{"compound": "Tl3La3NpS8", "space_group": "R-3m, #166", "method": "r2SCAN+rVV10", "Np 6d orbital occupancy per atom": 2.3, "Np 5f orbital occupancy per atom": 3.9, "Np 5f-band center vs. VBM (occupied states) [eV]": -0.68, "S 3p orbital occupancy per atom": 4.6, "S 3p-band center vs. VBM (occupied states) [eV]": -1.93}
{"compound": "V3W(PO4)6", "space_group": "P1, #1", "method": "r2SCAN+U", "V 3d orbital occupancy per atom": 2.9, "V 3d-band center vs. VBM (occupied states) [eV]": -3.82, "W 5d orbital occupancy per atom": 3.0, "W 5d-band center vs. VBM (occupied states) [eV]": -6.66, "P 3p orbital occupancy per atom": 1.0, "P 3p-band center vs. VBM (occupied states) [eV]": -6.24}
{"compound": "MoFeCo6", "space_group": "P4/mmm", "method": "r²SCAN", "Mo atomic magnetic moment μ(Mo) [Bohr magnetons]": -0.44, "Fe atomic magnetic moment μ(Fe) [Bohr magnetons]": 3.05}
{"compound": "Sr2PuHfO6", "space_group": "C2/m, #12", "method": "r2SCAN+U", "Pu atomic magnetic moment μ(Pu) [Bohr magnetons]": 3.55}